Simulation summary

When an atomically thin sheet of GeSb2SeTe3 is calculated with revPBE, the electron effective mass is 0.10 m₀. When intermetallic MnIr3 (No. 63) ((001) plane strained biaxially by +1%) is calculated with GGA-PBEsol, the lattice parameter along the a axis is 5.434 Å, the length of lattice vector b is 9.418 Å, the lattice parameter c is 4.241 Å, the D_calc is 19.33 g cm⁻³, the avg. NN distance rNN is 2.622 Å and the shortest Ir nearest-neighbour distance is 2.622 Å. When Mo3ReS6Se2 (No. 8) is calculated with r2SCAN+D3(BJ), the enthalpy of formation is -0.83 eV per atom. We ran GGA-PBEsol on PdMnTe2Se2 (P2/m) and found that its average Mn-site bond length (6 nearest neighbors) is 2.499 Å. We ran PET-MAD-S 1.6+D3(BJ) (machine-learned potential) on MgHg4SSe4 (No. 44) (remark: without LO-TO splitting) and found that its top zone-centre optical mode is 343 cm^-1. We ran PET-OMAD-S (machine-learned potential) on ordered In0.5Sc0.5N (No. 12) and found that its volume per atom is 11.9 Å^3/atom. We ran HSE06@PBE on W4S3Se5 (P3m1) (+0.75% uniaxial strain along [0001]) and found that its theoretical smallest direct gap is 1.419 eV. When RuFeTe2Se2 (No. 10) ((100) plane strained biaxially by +0.5%) is calculated with r2SCAN meta-GGA (remark: doubtful), the lowest Γ-point phonon frequency excluding acoustic modes (imaginary reported as negative) is 113.7 cm^-1.